DFT results

Formula; Symmetry; System; Functional; Remark; Result
Ge; Fd-3m; Fe on Ge's site at the Lomer edge dislocation, Burgers vector 1/2⟨110⟩, line along ⟨110⟩, glide plane (001), core structure: 5/7 ring, one defect per 16.1 Å of line; r2SCAN; "this method missed its lab check in Si; may be much too strong, as the cell's other dislocations add to the shear; the crystal between the cell's cores is strongly sheared"; segregation energy to the dislocation for charge state 0, sign chosen so that positive means attraction 0.61 eV
GaSb (gallium antimonide); F-43m; Sb-site C in the core of the 90° Sb-core Shockley partial, Burgers vector 1/6⟨112⟩, line along ⟨110⟩, glide plane (111), core structure: glide set, with the double-period reconstruction, one defect per 17.3 Å of line; HSE06 on r²SCAN geometries; "the same calculation in r2SCAN missed its lab check in Si; includes the potential of a charged line, which depends on the cell; an electronic state is unsure"; "E_b to the dislocation (E_b > 0 attractive), E_F − E_VBM = 0.1 eV 0.98 eV; E_b to the dislocation (E_b > 0 attractive), E_F − E_VBM = 0.58 eV 0.98 eV"
SiC (silicon carbide); F-43m; O interstitial at the Si-core Lomer dislocation, Burgers vector 1/2⟨110⟩, line along ⟨110⟩, glide plane (001), core structure: 5/7 ring, one defect per 12.3 Å of line; HSE06 on r²SCAN geometries; "the same calculation in r2SCAN missed its lab check in Si; the crystal between the cell's cores is strongly sheared"; segregation energy to the dislocation for charge state 0, sign chosen so that positive means attraction 4.41 eV
GaAs (gallium(III) arsenide); F-43m; F_i at the Ga core of the full 60° dislocation, Burgers vector 1/2⟨110⟩, line along ⟨110⟩, glide plane (111), core structure: glide set, with a 5/7 ring and a single period, one defect per 16.0 Å of line; HSE06 on r²SCAN geometries; "the same calculation in r2SCAN missed its lab check in Si; includes the potential of a charged line, which depends on the cell"; "E_b to the dislocation (E_b > 0 attractive), E_F − E_VBM = 0.17 eV 1.88 eV; E_b to the dislocation (E_b > 0 attractive), E_F − E_VBM = 1.08 eV 1.40 eV"
Si (silicon); Fd-3m; Ta interstitial at the 90° Shockley partial dislocation, Burgers vector 1/6⟨112⟩, line along ⟨110⟩, glide plane (111), core structure: glide set, with the single-period reconstruction, one defect per 15.4 Å of line; dielectric-dependent r²SCAN hybrid on r²SCAN geometries; "the same calculation in r2SCAN missed its lab check; the clean core has a lower form, which was corrected for"; segregation energy to the dislocation for charge state 0, sign chosen so that positive means attraction 0.93 eV